Calculated properties

- Mn2Sc2SiGe (Pmn2_1): HISS (remark: not the ground state) average DOS within approximately ±0.4 eV of the Fermi level 0.345 states/eV per atom, spin polarization near the Fermi level -61.61 %, maximum atom-resolved spin moment 4.204 μ_B